First-principles data

Q: What does r2SCAN meta-GGA give for monoclinic Al3Pd2Sr2 [#12]?
A: The strontium 4d density of states at the Fermi energy per eV per strontium atom is 0.45, the palladium 4d density of states at the Fermi energy per eV per palladium atom is 0.16 and the aluminum 3p density of states at the Fermi energy per eV per aluminum atom is 0.45.

Task: estimate the r2SCAN meta-GGA result for orthorhombic CuGdCaSeS2 [#63].
Answer: calculated band-gap energy 1.44 eV

Q: What does r2SCAN meta-GGA give for SrMgPt [P-62m] (remark: metallic, and in good metals electrons carry most of the heat)?
A: The bulk modulus divided by modulus of rigidity is 2.16, the longitudinal elastic wave velocity (vl) is 3.63 km s⁻¹, the S-wave velocity VS is 1.94 km s⁻¹, the mean sound speed is 2.17 km s⁻¹, the Debye characteristic temperature is 224 K and the minimum lattice thermal conductivity is 0.50 W m-1 K-1.

Q: What does r2SCAN meta-GGA give for tetragonal Co2BaGeP [#107]?
A: The number of electrons in occupied 5p states per Ba atom is 6.0, the occupied Ba 5p band centre relative to EF is -14.12 eV, the number of electrons in occupied 3d states per Co atom is 8.0, the occupied Co 3d band centre relative to EF is -2.18 eV, the number of electrons in occupied 4s states per Ge atom is 1.6 and the occupied Ge 4s band centre relative to EF is -9.02 eV.